DFT results

| compound | space group | functional | result |
|---|---|---|---|
| lanthanum gallium antimonide (LaGaSb₂) | P6/mmm | r²SCAN+rVV10 | field gradient Vzz (La) 2.71 ×10²¹ V/m²; field gradient's asymmetry (La) 0.65; quadrupole coupling size (La) 13.5 MHz; highest NQR line (La) 2.76 MHz; field gradient Vzz (Ga) -10.8 ×10²¹ V/m²; field gradient's asymmetry (Ga) 0.62 |
| Al9 B1 Ca1 O18 Zr1 | P6₃/m | r2SCAN | field gradient Vzz (Ca) 7.57 ×10²¹ V/m²; field gradient's asymmetry (Ca) 0.00; quadrupole coupling size (Ca) 7.47 MHz; highest NQR line (Ca) 1.60 MHz; field gradient Vzz (Zr) -10.2 ×10²¹ V/m²; field gradient's asymmetry (Zr) 0.00 |
| KMnSb | P4/nmm | r²SCAN+rVV10 | field gradient Vzz (K) 0.176 ×10²¹ V/m²; field gradient's asymmetry (K) 0.00; quadrupole coupling size (K) 0.257 MHz; highest NQR line (K) 0.128 MHz; field gradient Vzz (Mn) 1.40 ×10²¹ V/m²; field gradient's asymmetry (Mn) 0.00 |
| strontium rhodium phosphide (SrRh₂P₂) | I4/mmm | r2SCAN | field gradient Vzz (P) -2.26 ×10²¹ V/m²; field gradient's asymmetry (P) 0.00 |